Computed values

We ran r2SCAN+rVV10 on TcGa31Sn7Sb16AsTe8 (Cm) and found that its heat of formation is -0.2 eV atom⁻¹.

When ScPtAs (F-43m) is calculated with r²SCAN, the heat of formation is -1.3 eV atom⁻¹.